| Compound | Space group | Functional | Result |
|---|---|---|---|
| ScFeCoB2 | I-4m2, tetragonal | r²SCAN | mean local plus induced spin moment per Fe atom 2.01 μB; mean local plus induced spin moment per Co atom 0.64 μB |
| La7Rh2Te2 | Cm, monoclinic | r²SCAN | average net Bader charge per La atom 0.99 e; average net Bader charge per Rh atom -2.05 e; average net Bader charge per Te atom -1.42 e |
| Sr2Pt4AgSi3 | P-4m2, tetragonal | r²SCAN | average Bader volume of Sr 17.0 Å^3; average Bader volume of Pt 24.6 Å^3; average Bader volume of Ag 17.8 Å^3; average Bader volume of Si 13.6 Å^3 |
| BaAgAsTe3 | P2_1/m, monoclinic | r2SCAN+rVV10 | calculated energy band gap 0.31 eV |
| Y2CSb | R-3m | r²SCAN | average net Bader charge per Y atom 1.75 e; average net Bader charge per C atom -2.31 e; average net Bader charge per Sb atom -1.19 e |
| TlAuCl2F2 | C2/c | r2SCAN+rVV10 | electron effective mass m* along a direction tilted 12° from the reciprocal axis a* 1.9 mₑ; electron m* (∥ b) 2.4 mₑ; effective mass of electrons at an angle of 12° to the crystallographic c axis 9.6 mₑ |
| ν-europium(III) borate | - | r²SCAN | effective density of states at the valence band edge at room temperature 1.4e+20 cm⁻³; splitting between the top valence band and the next same-spin band 0.16 eV; depth of the opposite-spin valence-band top below the VBM 0.58 eV |
| Rh3Pt4Cu2 | C2/m, monoclinic | r²SCAN | Re εr at 633 nm wavelength -25; imaginary part of the dielectric function at 633 nm 32 |
| La3Se4 | I-43d | r2SCAN+rVV10 | average Bader volume of La 21.8 Å^3; average Bader volume of Se 30.1 Å^3 |
| Ba2AlSbS5 | Pnma | r2SCAN+rVV10 | bulk modulus B 34 GPa |
| MnRh4Zn3 | Pmmm, orthorhombic | r²SCAN | relative change in magnetic moment per unit volumetric strain, (dM/M)/(dV/V) 0.66; bulk modulus under hydrostatic loading 191 GPa |
| MnCu3 | Pmmn, orthorhombic | r²SCAN | G-modulus 52.1 GPa; tensile modulus 139 GPa; negative ratio of transverse to axial strain 0.33; density 8.33 g/cm^3; bulk modulus under hydrostatic loading 138 GPa; AU 0.56 |